Calculated properties

C10H6S2 (space group P-1), 2 GPa
functional: r2SCAN+D3(BJ)
distance from H to its farthest first-shell neighbor: 1.080 Å
volume change: -10.47 %

C7H6ClNO2 (space group P-1), at 4.5 GPa
functional: HSE06+D3
distance from H to its farthest first-shell neighbor: 1.085 Å
volume change: -18.22 %

C2H8N4O3 (space group P21/c), 1.5 GPa
functional: r2SCAN+D3(BJ)
distance from H to its farthest first-shell neighbor: 1.031 Å
volume change: -6.380 %

Si2H2Cl4 (space group P21/c), +1.5% [001] uniaxial strain
functional: r2SCAN+rVV10
distance from H to its farthest first-shell neighbor: 1.475 Å

C2H4N2O2 (space group P21/c), 3 GPa
functional: HSE06+D3
distance from H to its farthest first-shell neighbor: 1.090 Å
volume change: -10.93 %

C10H10Cl2HgN6O2 (space group P-1), 1.5 GPa
functional: r2SCAN+D3(BJ)
distance from H to its farthest first-shell neighbor: 1.083 Å
volume change: -7.852 %

C14H9I (space group Pnma), 1.5 GPa
functional: r2SCAN+D3(BJ)
distance from H to its farthest first-shell neighbor: 1.084 Å
volume change: -8.463 %

C10H4Cl2N2S (space group P-1), 3 GPa
functional: HSE06+D3
distance from H to its farthest first-shell neighbor: 1.081 Å
volume change: -15.77 %